Simulation summary

crystal; space group; system; functional; maximum first-shell Ca–neighbour separation r_max [angstrom]; strain perpendicular to the (001) plane [%]
orthorhombic calcium orthostannate; Pbam, no. 55; -1.5% biaxial strain in the (001) plane; HSE06 hybrid DFT; 2.746; 0.905